Compound  Symmetry  Method  Remark  Formation energy referenced to the P4/mmm phases of YSc₂InN and YSc₂InP [meV atom⁻¹]
tetragonal Y₂Sc₄In₂PN  I4/mmm  r²SCAN  doubtful: the cell and its end members may not have kept one structure  -6.340